{"compound": "Si2Cl6* → 2 SiCl3* step on the Si-terminated NiSi2(111) surface at a precoverage of 5.2 CO per nm²", "system": "surface cell area 1.15 nm²", "method": "optB88-vdW//rev-vdW-DF2", "remark": "the same calculation in rev-vdW-DF2 missed its lab check on clean surfaces' barriers; only an estimate, as no saddle converged", "activation barrier from the adsorbed reactant [eV]": 1.15, "energy of the transition state relative to the gas-phase reactant [eV]": 0.30}
{"compound": "IrCl(CO)3 + Si2Cl6 → Ir(SiCl3)(CO)3 + SiCl4 (silylation, gas phase)", "method": "ωB97M-V//ωB97X-D3(BJ)", "remark": "not checked against measurements", "transition-state enthalpy at 298 K (relative to the separated reactants, singlet path, step 2 of 2) [kJ/mol]": -28.6}
{"compound": "C11b MoSi2 (112)[1-10] symmetric tilt grain boundary containing interstitial F", "system": "most stable interstitial site that displaces no host atom, one solute atom per 0.82 nm²", "method": "DFT (r2SCAN)", "remark": "not checked against measurements", "segregation energy from an interstitial site in bulk MoSi2 (negative if bound) [eV]": -2.95}
{"compound": "a-In–Ga–Zn–O with cation ratio In:Ga:Zn = 1:4:1", "system": "Ga atom (bonded to 4 O; 3.18 Å from the defect) at an O vacancy holding one H (charge +1; as H on metal; the missing O was bonded to 1 In and 3 Ga; nearest metals Ga at 1.9 Å, Ga at 2.1 Å, Ga at 2.5 Å, In at 2.5 Å and Ga at 3.2 Å)", "method": "HSE06 on r2SCAN geometries", "remark": "such values missed their lab check; a learned potential made the glass", "quadrupole coupling C_Q of ⁷¹Ga [MHz]": 16.1}
{"compound": "α-quartz SiO2", "space_group": "P3221", "system": "As on Si's site next to Ga on Si's site, charge +1, spin 1/2, about C1 symmetry, nucleus: Ga with 4 O at 1.75 to 1.94 Å, part of the defect, 1.94 Å from the atom with the most spin", "method": "hybrid DFT (HSE06)", "remark": "HSE06, which gave the structure, may spread the hole too far; the sign means little, as η is near 1", "quadrupole coupling eQVzz/h of ⁶⁹Ga [MHz]": -48.9, "field-gradient asymmetry η": 0.94}
{"compound": "Ge", "space_group": "Fd-3m, no. 227", "system": "(111) slab, reconstructed surface, 4.02 × 6.96 Å in-plane cell, 29.5 Å slab cleaved across a 2.46 Å interlayer gap", "lab value": "Ge (diamond, Fd-3m): work function = 5 eV", "method": "DFT (r2SCAN)", "work function [eV]": 4.66}
{"compound": "F-43m phase of GaSb with C-for-Sb substitution at 6.25% of the Sb positions (doping level 1.1×10²¹ cm⁻³)", "system": "non-SOC calculation, ordered array of charge-neutral dopants, undoped r2SCAN+rVV10 cell parameters", "method": "HSE06 on r2SCAN geometries", "remark": "this method missed its lab check", "rise of the absorption edge [eV]": 0.147, "optical effective mass of the holes [m_e]": 0.365, "unscreened plasma energy [eV]": 2.04}
{"compound": "zinc-blende ZnSe", "space_group": "F-43m", "system": "vacancy of Se next to a vacancy of Se, in its lowest form at each charge", "method": "hybrid DFT (HSE06)", "remark": "not checked against measurements", "transition level above valence band (+2/0) [eV]": 1.55}
{"compound": "P42/nmc tetragonal ZrO2:(Y,Cl), Y on 6.25% of cation sites, Cl on 3.12% of anion sites", "system": "fully relaxed Zr30Y2O62Cl2 supercell, one special quasi-random structure", "method": "DFT (PBEsol)", "remark": "the same calculation in r2SCAN+rVV10 missed its lab check", "energy relative to the polar Pca21 phase [meV per formula unit]": 27.3}
{"compound": "gas-phase dissociative electron attachment e⁻ + P(NH2)(NHtBu)2 → P(NH2)(NHtBu) + NHtBu⁻", "method": "B2GP-PLYP-D3(BJ)//ωB97X-D3(BJ)", "remark": "not checked against measurements", "thermochemical threshold energy at 0 K [eV]": 2.46}
{"compound": "HBr-modified Si(100) (1.7 HBr nm⁻² added to the bare p(2×2) buckled-dimer surface)", "system": "recoil ejection of SiBr from the surface, SiBr group with 3 Si–Si bonds to the solid and its Si at 2.08 Å below the outermost atom, launched as a whole along the outward normal, 1.18 nm² surface cell, T = 0 K", "method": "r2SCAN molecular dynamics", "remark": "this method missed its lab check on differences between elements' cohesive energies; a weaker kick already tears the group apart; the threshold for a recoil of one of its atoms alone could be quite different", "threshold recoil energy [eV]": 18.4, "ratio of the threshold recoil energy to the frozen-atom removal energy": 2.89}
{"compound": "Mg-Ti co-doped wurtzite AlN with 16.7% Mg and 16.7% Ti on the cation sites", "system": "ε = -1% (biaxial), (0001) film, Al32Mg8Ti8N48 SQS supercell, collective wurtzite-to-wurtzite inversion via the layered-hexagonal geometry", "method": "r2SCAN+rVV10", "volume per cation site (at the transition state) [Å³]": 19.18, "c/a ratio (at the transition state)": 1.412, "calculated band gap (at the transition state) [eV]": 0.66}
{"compound": "rutile SnO2", "space_group": "P42/mnm", "system": "F on O's site next to N on O's site, charge 0, C2v symmetry", "method": "RPBE at r2SCAN's lattice", "mean distance from N to 3 Sn neighbours (for the defect's N) [Å]": 2.005, "bond length F-Sn (the shortest at the defect) [Å]": 2.123}
{"compound": "ferroelectric orthorhombic (Pca2_1) Hf0.5Zr0.5O2(111) sandwiched between short-circuited Rh(111) electrodes", "system": "6 cation planes thick, ordered alloy, fcc Rh strained to fit the film, abrupt single-domain model, polarization counted from cubic fluorite, with 1/2 O removed and 1/2 N added for each outermost cation at its top interface, polarized away from the top interface, at the interface that the polarization points away from", "method": "r2SCAN+rVV10", "remark": "not checked against measurements", "areal density of contacts from the film's N to the electrode's Rh [per nm²]": 13.3, "shortest length of contacts from the film's N to the electrode's Rh [Å]": 1.99, "mean length of contacts from the film's N to the electrode's Rh [Å]": 2.04, "areal density of contacts from the film's O to the electrode's Rh [per nm²]": 4.4, "shortest length of contacts from the film's O to the electrode's Rh [Å]": 2.17, "mean length of contacts from the film's O to the electrode's Rh [Å]": 2.25}
{"compound": "ordered In0.25Al0.75As", "space_group": "P-43m, no. 215", "system": "C_Al, alloy with ordered site occupancies, growth conditions best suited to forming the defect, μ_C − μ_C(elemental) = 0 eV, μ_Al − μ_Al(elemental) = -1.25 eV", "method": "r2SCAN with HSE06 band edges", "remark": "an unsure finite-size correction; not checked against measurements", "formation energy with Fermi level at valence band top (charge -3) [eV]": 10.52}
{"compound": "reaction cyclo[CH2CH2CHCHCH]* → CpH* + H* on Si-terminated ZrSi2(021) (axes c < a < b)", "method": "rev-vdW-DF2", "remark": "not checked against measurements", "reaction energy (each species adsorbed separately) [eV]": -0.13}